{"compound": "K2GaAlTe4", "space_group": "I-42m", "method": "r2SCAN+rVV10", "formation energy [eV per atom]": -0.89}
{"compound": "KMnS2", "space_group": "Pnma", "method": "r2SCANh", "calculated least direct gap [eV]": 1.93, "density [g/cm³]": 2.83, "energy above competing phases [meV/atom]": 19}
{"compound": "Rb4CaBiI3", "space_group": "P4/nmm", "method": "r2SCAN+rVV10", "formation energy [eV per atom]": -1.41}
{"compound": "B5C6N5", "space_group": "Cc", "method": "hybrid DFT (HSE06)", "calculated least direct gap [eV]": 1.10}
{"compound": "RaPo", "space_group": "Fm-3m", "method": "r2SCAN+rVV10", "volume [Å³ per atom]": 49.6}
{"compound": "Ti4O5", "space_group": "I4/m", "method": "r2SCAN+U", "volume [Å³ per atom]": 10.6}
{"compound": "ordered Cs0.5K1.5Li2BaNiAs2S2", "space_group": "Pmmn", "method": "r2SCANh", "net magnetic moment [μB per atom]": 0.00}
{"compound": "Al2Be11Si11P24", "space_group": "P1", "method": "LAK", "calculated band gap [eV]": 0.73}
{"compound": "AuPd2Ge", "space_group": "Pnma", "method": "DFT (r2SCAN)", "formation energy [eV per atom]": -0.28}
{"compound": "ordered SiTe1.25Se0.75", "space_group": "I-4", "system": "Sb substitutional on Te", "method": "r2SCAN, against HSE06's band edges", "defect's donor level, below the conduction-band bottom [eV]": 1.75, "defect's acceptor level, above the valence-band top [eV]": 1.95, "defect's deepest level, from the nearer band edge [eV]": 0.75, "peak energy of the acceptor's emission [eV]": 1.71, "defect's classical barrier to capture [eV]": 2.96}
{"compound": "CrNi2Cl6", "space_group": "C2/m", "method": "r2SCAN+U+rVV10", "calculated least direct gap [eV]": 1.25}
{"compound": "Ac2ScN3", "space_group": "C2/c", "method": "DFT (r2SCAN)", "volume [Å³ per atom]": 18.7}
{"compound": "Y6Pd16In7", "space_group": "Fm-3m", "system": "(311) surface", "method": "DFT (r2SCAN)", "surface energy [J/m²]": 1.32}
{"compound": "ZnO", "space_group": "Cmmm", "method": "DFT (r2SCAN)", "calculated least direct gap [eV]": 1.19, "measured": "ZnO (P63mc): band gap 3.37 eV (300 K)"}
{"compound": "InGa3Ge2S2", "space_group": "Pc", "system": "(010) surface", "method": "DFT (r2SCAN)", "ionization potential [eV]": 5.17}
{"compound": "V2Y2O7", "space_group": "Fd-3m", "method": "r2SCAN+U", "bulk modulus [GPa]": 211}